Calculated properties

Within DFT (PBEsol), Hf<sub>2</sub>Se<sub>3</sub> (C2/m) is found to have a lowest optical phonon frequency at Γ (imaginary shown as negative) of 49.72 cm⁻¹.
Within DFT (r2SCAN), W<sub>2</sub>MoCo<sub>3</sub> (Pmm2) (+2.4% (010) biaxial strain) is found to have a density of states within about 0.2 eV of the Fermi energy of 1.150 states/eV per atom and a half-trace of the in-plane stress tensor (compression negative) of 5.386 GPa.
Within MACE-MPA-0 (machine-learned potential), Hf<sub>2</sub>GaN (R3m) is found to have a V/N of 15.6 A^3/atom.
Within DD-RSH-CAM, germanium(IV) sulfide (GeS<sub>2</sub>) (I-42d) (+1% (100) biaxial strain) is found to have a calculated direct gap E<sub>g</sub>,dir of 4.537 eV.
CoCu<sub>7</sub> (Fm-3m) was studied in hybrid DFT (HSE06) (remark: not the ground state), where its density of states within about 0.2 eV of the Fermi energy equals 0.244 states/eV per atom, its spin polarisation of the electronic states near the Fermi level equals 1.39 % and its maximum spin magnetic moment on a single atom equals 2.050 μ_B.
Within MACE-MPA-0 (machine-learned potential), TaFe4Hg (F-43m) is found to have a formation energy from the elements of 0.05 eV per atom.
Within DFT (r2SCAN), SnCd4S2Te3 (I4mm) is found to have a density of states within about 0.2 eV of the Fermi energy of 0.161 states/eV per atom.
Within DFT (r2SCAN), HgMn<sub>2</sub>Zn<sub>2</sub>STe<sub>4</sub> (P1) is found to have a formation energy from the elements of -0.56 eV per atom.
Within GW (G₀W₀@LDA), ZrGeO4 (Cmmm) is found to have a calculated E<sub>g</sub> of 3.19 eV.
Within hybrid DFT (HSE06), RbCrVCl<sub>6</sub> (P-31c) (+1% (0001) biaxial strain) is found to have a lattice parameter along the a axis of 6.381 Å, a lattice constant c of 14.73 Å, a ρ of 2.564 g cm⁻³, a mean nearest-neighbor separation of 2.486 Å, a min. Cl–1NN distance of 2.366 Å and a longest Cl–neighbour distance in the first coordination sphere of 2.500 Å.
indium pyrosilicate (In<sub>2</sub>Si<sub>2</sub>O<sub>7</sub>) (C2/m) (-4.5% (010) biaxial strain) was studied in hybrid DFT (HSE06), where its longest Si–neighbour distance in the first coordination sphere equals 1.629 Å and its lattice strain perpendicular to the (010) planes equals 5.142 %.
Pb<sub>5</sub>S<sub>2</sub>Se<sub>2</sub>Te (C2/m) ([010] axis strained uniaxially by -1.5%) was studied in hybrid DFT (HSE06), where its lattice parameter along the a axis equals 13.75 Å, its unit-cell parameter b equals 6.111 Å, its lattice constant c equals 9.728 Å, its ρ equals 7.943 g cm⁻³, its mean nearest-neighbor separation equals 2.973 Å and its min. S–1NN distance equals 2.910 Å.